- CaSn4Se5 in R-3m: r²SCAN+rVV10 density 5.61 g/cm³, cohesive energy 3.75 eV/atom, states at Fermi level 0.001 per eV per atom
- Ba4CrHfMo2O12 in R-3m: r2SCAN density 7.23 g/cm³, energy above competing phases 24 meV/atom, cohesive energy 6.09 eV/atom, states at Fermi level 0.32 per eV per atom
- CrTeSe in P3m1: r²SCAN+rVV10 density 6.13 g/cm³, energy above competing phases 76 meV/atom, cohesive energy 3.48 eV/atom, states at Fermi level 0.43 per eV per atom
- chalcopyrite AuInS2: r²SCAN+rVV10 density 6.55 g/cm³, cohesive energy 3.52 eV/atom, states at Fermi level 0.006 per eV per atom
- Ag2SiS3 in Imm2: r²SCAN+rVV10 density 4.54 g/cm³, energy above competing phases 48 meV/atom, cohesive energy 3.81 eV/atom [experiment: Ag2SiS3 (monoclinic, P21/c): density = 4.3988 g/cm³ (calculated from X-ray cell)]
- CoSbSe in P2_13: r²SCAN+rVV10 density 8.06 g/cm³, energy above competing phases 20 meV/atom, cohesive energy 3.80 eV/atom [experiment: CoSbSe (marcasite type, Pnnm): density = 7.68 g/cm³ (298 K, X-ray density)]
- Ti5Sn3O in P63/mcm: r²SCAN+rVV10 density 6.85 g/cm³, energy above competing phases 10 meV/atom, cohesive energy 5.17 eV/atom, states at Fermi level 0.60 per eV per atom
- Ra6Pt2TlBi in Amm2: r²SCAN+rVV10 density 8.19 g/cm³, energy above competing phases 34 meV/atom, cohesive energy 3.38 eV/atom, states at Fermi level 0.36 per eV per atom
- SrGe5(P2Se6)3 in Pc: r²SCAN+rVV10 density 4.48 g/cm³, energy above competing phases 51 meV/atom, cohesive energy 3.39 eV/atom
- Cs2SrO2 in Pbcn: r2SCAN density 4.79 g/cm³, cohesive energy 3.54 eV/atom
- ordered CdTe0.75Se0.25 in Pmm2: r²SCAN+rVV10 density 5.74 g/cm³, energy above competing phases 8 meV/atom, cohesive energy 2.50 eV/atom
- ScS in P63/mmc: r²SCAN+rVV10 density 3.58 g/cm³, energy above competing phases 63 meV/atom, cohesive energy 5.75 eV/atom, states at Fermi level 0.54 per eV per atom [experiment: ScS (Fm-3m): density = 3.66 g/cm³ (x-ray)]
- Mg2Ti3AlB12 in P6/mmm: r2SCAN density 3.65 g/cm³, energy above competing phases 4 meV/atom, cohesive energy 5.94 eV/atom, states at Fermi level 0.13 per eV per atom
- NbWO4 in I4_1md: optB86b-vdW density 8.19 g/cm³, energy above competing phases 51 meV/atom, states at Fermi level 0.29 per eV per atom
- silver bromide in P4/nmm: r²SCAN+rVV10 density 6.53 g/cm³, energy above competing phases 49 meV/atom, cohesive energy 2.71 eV/atom [experiment: AgBr (Fm-3m): cohesive energy = 496.8 kJ/mol (enthalpy of atomisation at 298.15 K); AgBr (face centered cubic, Fm-3m): density = 6.47 g/cm³]
- zero-dimensional perovskite Cs4SnBr6: r2SCAN density 3.93 g/cm³, energy above competing phases -15 meV/atom, cohesive energy 3.01 eV/atom